Q: What does r²SCAN+rVV10 give for InGaS2 (space group P21/m)?
A: The formation energy is -0.71 eV per atom.

Q: What does r²SCAN+rVV10 give for Ba4 Bi2 Hg1 (space group I4/mcm)?
A: The formation energy is -0.83 eV per atom.

Task: estimate the r2SCAN result for NiSi4P3 (space group Pmn21).
Answer: formation energy -0.21 eV per atom

As measured, MgB2 (P6/mmm) has a formation enthalpy of -13.3 kcal/mol (298 K).
Q: What does r2SCAN give for AlB2-type MgB2 (space group P6/mmm)?
A: The formation energy is -0.18 eV per atom.

Q: What does r2SCAN give for Dy2Pt4Ga3 (space group Cmce)?
A: The formation energy is -1.11 eV per atom.

Task: estimate the r²SCAN+rVV10 result for SrHg2O2 (space group C2/m).
Answer: formation energy -1.46 eV per atom

Q: What does r2SCAN give for LiLuHg2 (space group Fm-3m)?
A: The formation energy is -0.44 eV per atom.

Q: What does r2SCAN give for Pb7 Rh3 (space group Im-3m)?
A: The formation energy is -0.11 eV per atom.

Q: What does rev-vdW-DF2 give for Cu2 K1 S2 (space group I4/mmm)?
A: The formation energy is -0.63 eV per atom.

Q: What does r2SCAN give for Na2ZnGaH2 (space group R3m)?
A: The formation energy is -0.15 eV per atom.

In the lab, Ge1 O2 (hexagonal, P3121) shows a formation enthalpy of -132.58 kcal/mol (298 K, fluorine bomb calorimetry).
Q: What does r²SCAN+rVV10 give for Ge1 O2 (space group I-42d)?
A: The formation energy is -1.77 eV per atom.

Task: estimate the r2SCAN result for LiMg2Pd (space group Fm-3m).
Answer: formation energy -0.45 eV per atom

Task: estimate the r²SCAN+rVV10 result for Bi2 I1 In1 Se4 (space group R3m).
Answer: formation energy -0.52 eV per atom

Q: What does r2SCAN give for B1 Ni2 Pd1 (space group Pnma) (no spin)?
A: The formation energy is -0.21 eV per atom.

Task: estimate the r2SCAN result for Au2 Li1 Zn1 (space group Fm-3m).
Answer: formation energy -0.43 eV per atom

Experimentally, Ga5 Mg2 (I4/mmm) has a formation enthalpy of -69.3 kJ/mol (referred to solid Mg and solid Ga).
Q: What does r2SCAN give for Ga5 Mg2 (space group I4/mmm)?
A: The formation energy is -0.14 eV per atom.

Task: estimate the r2SCAN result for Li1 Mg1 Sb1 (space group F-43m).
Answer: formation energy -0.45 eV per atom

Q: What does r2SCAN give for Ti4CuP (space group P4/mcc)?
A: The formation energy is -0.53 eV per atom.

Task: estimate the r2SCAN result for Li2Al7Si3As4 (space group I-4m2).
Answer: formation energy -0.35 eV per atom

Q: What does r2SCAN give for F1 Li2 Rh1 (space group R-3m)?
A: The formation energy is -1.61 eV per atom.

Task: estimate the r2SCAN result for Ga2 O8 Sr3 Ti1 (space group Pc).
Answer: formation energy -2.88 eV per atom

In the lab, Ag2Se (P212121) shows a formation enthalpy of -38 kJ/mol, or -0.131 eV/atom (298 K).
Q: What does r2SCAN give for Ag2Se (space group Pbcm)?
A: The formation energy is -0.14 eV per atom.

Q: What does r2SCAN give for Al3 Fe4 Os2 Ta3 (space group I4/mmm)?
A: The formation energy is -0.39 eV per atom.

Task: estimate the rev-vdW-DF2 result for Al1 Br2 I1 (space group Cm).
Answer: formation energy -0.94 eV per atom

Task: estimate the r2SCAN result for defect stannite ZnGa<sub>2</sub>Se<sub>4</sub> (space group I-42m).
Answer: formation energy -0.76 eV per atom

Q: What does r²SCANh give for Ag1 I1 Se2 Sn2 (space group R3m)?
A: The formation energy is -0.36 eV per atom.

Q: What does LDA give for Ba1 Pd1 Pt1 Zn2 (space group I4mm)?
A: The formation energy is -0.55 eV per atom.

Q: What does rev-vdW-DF2 give for Ti3Sn4Ge2F24 (space group C2)?
A: The formation energy is -2.86 eV per atom.

Q: What does r2SCAN give for RbHgF3 (space group R-3c)?
A: The formation energy is -2.00 eV per atom.

Task: estimate the PBEsol result for Cu1 Li3 Ru2 Si2 (space group R-3m).
Answer: formation energy -0.38 eV per atom

Task: estimate the r²SCAN+rVV10 result for Ba1 Bi1 Ra1 (space group I4/mmm).
Answer: formation energy -0.95 eV per atom

Task: estimate the r²SCAN+rVV10 result for As2 Cu1 Li1 Sr2 (space group Pmmn).
Answer: formation energy -1.07 eV per atom